First-principles data

HgInTeI (P3m1) by r2SCAN+D3(BJ) -> formation energy from the elements -0.5 eV atom⁻¹
Al1 Cs1 Te2 (No. 71) by hybrid DFT (HSE06) -> formation energy from the elements -1.0 eV atom⁻¹
Ag1 Ga1 O1 S1 (No. 1), P1 configuration, 60% heteroatomic pairs by DFT (r2SCAN) (remark: doubtful: a label or description may not fit the structure that was computed) -> formation energy from the elements -1.0 eV atom⁻¹
Mo1 N3 Y1 (No. 40) by WC -> formation energy from the elements -1.3 eV atom⁻¹
Bi3 La2 Pt1 Rh4 (No. 115) by N12 -> formation energy from the elements -0.6 eV atom⁻¹
Pb3ZrSn2O9 (Cm) by DFT (PBEsol) -> formation energy from the elements -1.9 eV atom⁻¹
Cr1 Hf3 N4 (No. 166) by WC (remark: doubtful: it includes the strain energy of another functional's geometry) -> formation energy from the elements -1.8 eV atom⁻¹
Co1 Cu1 Ir1 Ti1 (No. 216) by DFT (PBEsol) -> formation energy from the elements -0.3 eV atom⁻¹
Pt1 Si1 Ti1 (No. 189) by vdW-DF-cx (remark: doubtful: it includes the strain energy of another functional's geometry) -> formation energy from the elements -1.0 eV atom⁻¹
Al2 Ga1 In3 Sb6 (No. 8), Cm configuration, 50% heteroatomic pairs by PET-MAD-S 1.6 (machine-learned potential) -> formation energy from the elements -0.2 eV atom⁻¹
Ag2 Al2 Co1 (No. 160), FM state by r2SCAN-L (remark: doubtful: it includes the strain energy of another functional's geometry) -> formation energy from the elements 0.0 eV atom⁻¹
C5H3I2N (No. 42) by PET-MAD-S 1.6+D3(BJ) (machine-learned potential) -> formation energy from the elements 0.0 eV atom⁻¹
Ag1 Cu2 Sc4 Zn1 (No. 166) by DFT (r2SCAN) -> formation energy from the elements -0.3 eV atom⁻¹
Pb2 S5 Se3 W2 (No. 156) by hybrid DFT (HSE06) (remark: doubtful: it includes the strain energy of another functional's geometry) -> formation energy from the elements 0.0 eV atom⁻¹
Cd1 Cl6 Sn1 (No. 149) by DFT (PBEsol) -> formation energy from the elements -1.0 eV atom⁻¹
Al5 Nb1 Pt1 Ru5 (No. 119) by DFT (PBEsol) -> formation energy from the elements -0.7 eV atom⁻¹